* CsCrI3 (space group P63/mmc): PBEsol magnetic moment 0.8 μB per atom
* NbS2Cl2, sheet, on the lattice of NbS2Br2: PBEsol hole mass (harmonic mean over directions) 7.084 m_e
* Sr2RuO2S2 (space group Imm2): PBE formation energy -1.5 eV per atom
* Sn4Se5S3 (space group Cm), Cm order with 58% unlike pairs: PBE+D3(BJ) formation energy -0.4 eV per atom
* Bi2Sb2Se3Te3 (space group Cm), at 4.5 GPa: PET-MAD-S 1.6+D3(BJ) (machine-learned potential) volume 28 Å³ per atom
* Ba2TiSnO6 (space group Pmm2), at 9 GPa: PBE (remark: doubtful) electron effective mass 0.56 electron masses
* NaMoS3 (space group Pm-3m), at 3 GPa: PBE density of states within about 0.2 eV of the Fermi level 0.548 states/eV per atom
* InGaSSe (space group P-6m2), +0.75% biaxial strain in the (0001) plane: r2SCAN+D4 computed smallest direct gap 1.008 eV
* Ga2PBi (space group R3m), -2% uniaxial strain along [0001]: PBE lattice constant a 4.230 Å, lattice constant c 20.57 Å, density 5.930 g/cm³, mean distance to the nearest neighbour 2.481 Å, shortest distance from Ga to its first shell of neighbours 2.360 Å, longest distance from Ga to its first shell of neighbours 2.759 Å
* Ag2CO3 (space group C2/m), on the lattice of Na2CO3: RPBE electron effective mass 0.45 electron masses
* In3AlGaAs5 (space group Cm), -0.5% uniaxial strain along [010]: PBEsol energy relative to the unstrained cell 0.170 meV/atom, uniaxial stress, positive in tension -0.425 GPa
* MoReS4 (space group R3m), at 1.5 GPa: PBE+D3(BJ) volume 17 Å³ per atom
* HfTi3Si8 (space group Amm2), -1% biaxial strain in the (100) plane: PBEsol longest distance from Si to its first shell of neighbours 3.100 Å, strain normal to the (100) plane 0.580 %
* Cs2MnS2 (space group Ibam), +1.5% uniaxial strain along [001], other dimensions held: PET-OMat-S+D3(BJ) (machine-learned potential) energy relative to the unstrained cell 1.044 meV/atom, uniaxial stress, positive in tension 0.673 GPa
* MnSe2 (space group Pa-3): PBE (remark: not the ground state) density of states within about 0.4 eV of the Fermi level 0.644 states/eV per atom, spin polarisation near the Fermi level -84.96 %, largest spin moment on one atom 1.161 μB; vs experiment: MnSe2 (cubic, Pa-3): ordered moment = 5 μB (for Mn, 4.2 K)
* Cs2Sn4Cl5Br5 (space group Cm), +2.4% uniaxial strain along [100]: PET-OMAD-S (machine-learned potential) energy relative to the unstrained cell 1.471 meV/atom, uniaxial stress, positive in tension 0.496 GPa